the aqueous cleavage of the Si-Sb bond of Si(OH)3-SbH2 (a cluster model of antimony-doped silicon) by HF (3 further explicit waters, etchant at 1 mol/L, associative path) was studied in LC-ωPBE-D3(BJ)/SMD//B3LYP-D4 (remark: this method missed its lab check), where its Gibbs energy of the product complex relative to the separated reactants (25 °C) equals -83.9 kJ/mol.